Calculated properties

transition-state theory on r2SCAN+rVV10 predicts that the reaction MoOF4 → MoOF3* + F* at a full inhibitor layer of butanethiol (bound by BuSH → C4H9S* + ½ H2; 5.6 per nm²), less one molecule per cell, on TiN(100) (clean surface) (1.78 nm² supercell, gas pressure 10 Pa) (remark: not checked against measurements; from a constrained structure, not a true saddle; the inhibitors move aside, over an unknown barrier; the reference layer relaxed to a lower form; the top may be a constrained point on the way into the layer; with estimated vibrations) has a log10 of the reverse rate constant in s⁻¹ (400 °C) of 2.6. transition-state theory on optB88-vdW//r2SCAN+rVV10 predicts that the reaction MoO2(acac)2 → C10H13MoO6* + H* (by C-H scission; MoO2(acac)2 = bis(acetylacetonato)dioxomolybdenum) at a full inhibitor layer of bis(dimethylamino)dimethylsilane (bound by SiMe2(NMe2)2 → SiC6H17N2* + ½ H2; 2.0 per nm²) on bare Mo(110) (1.54 nm² cell, gas at 10 Pa) (remark: not checked against measurements; a product has no bond to the surface, and might desorb; the inhibitors move aside, over an unknown barrier; with estimated vibrations) has a log10 of the reverse rate constant in s⁻¹ (250 °C) of 4.2. transition-state theory on optB88-vdW//r2SCAN+rVV10 predicts that the reaction WF6 → WF5* + F* (with further changes of bonds) on disordered RuO2 layer on Ru(0001), with 3.8 OH per nm² (a model of ruthenium's native oxide) (1.57 nm² supercell, gas pressure 10 Pa) (remark: r2SCAN+rVV10 missed its lab check on sticking probabilities; its electronic state is in doubt; one patch of a glass that a learned potential made; other bonds change too) has a log10 of the reverse rate constant in s⁻¹ (250 °C) of 2.4. transition-state theory on optB88-vdW//r2SCAN+rVV10 gives the reaction N-H* + Mo(NMe2)4 → N-Mo(NMe2)3* + HNMe2 (Mo(NMe2)4 = tetrakis(dimethylamido)molybdenum) on AlN(0001) with 3/4 ML NH2 and 1/4 ML NH3 on the top-layer Al atoms (1.00 nm² supercell, gas pressure 10 Pa) (remark: r2SCAN+rVV10 missed its lab check on sticking probabilities; a lower path may exist; a structure isn't fully relaxed; crowded by its periodic images; its electronic state is in doubt; the polar slab has an unscreened field) a log10 of the reverse rate constant in s⁻¹ (250 °C) of -2.9. transition-state theory on rev-vdW-DF2//r2SCAN+rVV10 gives the reaction MoCl5 → MoCl4* + Cl* at a full inhibitor layer of butylphosphonic acid (bound by BuPO3H2 → PC4H10O3* + H*; 3.8 per nm²), less one molecule per cell, on pristine C54-TiSi2(001) (1.57 nm² supercell, gas pressure 10 Pa) (remark: not checked against measurements; an unconfirmed saddle; other bonds change too; the slab has a lower form; with estimated vibrations) a log10 of the reverse rate constant in s⁻¹ (400 °C) of 6.4 and a log10 of the reaction probability per collision (400 °C) of 0.0. transition-state theory on optB88-vdW//r2SCAN+rVV10 predicts that the reaction SiH(NMe2)3 → Si(NMe2)3* + H* (SiH(NMe2)3 = tris(dimethylamino)silane) at a full inhibitor layer of (dimethylamino)trimethylsilane (bound by SiMe3(NMe2) → SiC5H14N* + ½ H2; 2.0 per nm²), less one molecule per cell, on clean W(110) (1.48 nm² supercell, gas pressure 10 Pa) (remark: not checked against measurements; from a constrained structure, not a true saddle; with estimated vibrations) has a log10 of the reverse rate constant in s⁻¹ (250 °C) of 8.4 and a log10 of the reaction probability per collision (250 °C) of 0.0. transition-state theory on rev-vdW-DF2//r2SCAN+rVV10 gives the reaction Ru(dmpd)2 → C14H21Ru* + H* (by C-H scission; Ru(dmpd)2 = bis(2,4-dimethylpentadienyl)ruthenium) at a full inhibitor layer of acetic acid (bound by AcOH → C2H3O2* + ½ H2; 7.6 per nm²), less one molecule per cell, on clean Ru(0001) (1.57 nm² supercell, gas pressure 10 Pa) (remark: not checked against measurements; a product has no bond to the surface, and might desorb; with estimated vibrations) a log10 of the reverse rate constant in s⁻¹ (250 °C) of 2.8. transition-state theory on optB88-vdW//r2SCAN+rVV10 gives the reaction C4H10O3P* + H2 → BuPO3H2 + H* at a full inhibitor layer of butylphosphonic acid (bound by BuPO3H2 + OH* → PC4H10O3* + H2O; 5.6 per nm²) on OH-covered Cu2O(100) (5.6 bridging OH per nm²), a model for native Cu oxide (1.43 nm² supercell, gas pressure 10 Pa) (remark: r2SCAN+rVV10 missed its lab check on layers' densities and losses; a higher saddle may lie on the way; a lower path may exist) a log10 of the reverse rate constant in s⁻¹ (250 °C) of 4.2 and a log10 of the reaction probability per collision (250 °C) of -17.3. transition-state theory on rev-vdW-DF2//r2SCAN+rVV10 gives the reaction C6H13S* → C6H13* + S* at a full inhibitor layer of hexanethiol (bound by HexSH → C6H13S* + ½ H2; 6.1 per nm²) on bare Cu(111) (1.48 nm² cell) (remark: r2SCAN+rVV10 missed its lab check on layers' densities and losses; the products may lie far above their lowest places) a log10 of the reverse rate constant in s⁻¹ (250 °C) of 12.2. transition-state theory on r2SCAN+rVV10 gives the reaction O-H* + Hf(NEtMe)4 → O-Hf(NEtMe)3* + HNEtMe (Hf(NEtMe)4 = tetrakis(ethylmethylamido)hafnium) on wurtzite CoO(0001) with 5.7 bridging OH per nm² (a model of cobalt's native oxide) (1.40 nm² cell, gas at 10 Pa) (remark: this method missed its lab check on sticking probabilities) a log10 of the reverse rate constant in s⁻¹ (250 °C) of 4.2 and a log10 of the reaction probability per collision (250 °C) of 0.0. transition-state theory on rev-vdW-DF2//r2SCAN+rVV10 gives the reaction [C2H5O]* + Hf(NMe2)4 → NMe2* + [C2H5O]Hf(NMe2)3 (Hf(NMe2)4 = tetrakis(dimethylamido)hafnium) at a full inhibitor layer of ethanol (bound by EtOH + OH* → C2H5O* + H2O; 4.5 per nm²) on hydroxylated m-ZrO2(-111) with 4.5 bridging OH/nm² (1.33 nm² supercell, gas pressure 10 Pa) (remark: not checked against measurements; from a constrained structure, not a true saddle; other bonds change too; with estimated vibrations) a log10 of the reverse rate constant in s⁻¹ (250 °C) of 4.8. transition-state theory on optB88-vdW//r2SCAN+rVV10 predicts that the reaction MoF6 → MoF5* + F* on clean Co(0001) (0.84 nm² supercell, gas pressure 10 Pa) (remark: r2SCAN+rVV10 missed its lab check on sticking probabilities; other bonds change too) has a log10 of the reverse rate constant in s⁻¹ (250 °C) of 5.2.